- orthorhombic Sc2InAlGaN5 [Imm2, no. 44]: SevenNet-0 (machine-learned potential) (remark: doubtful: the cell and its end members may not have kept one structure) energy of mixing from Sc2InAl2N5 and Sc2InGa2N5 in the Imm2 structure 6.052 meV/atom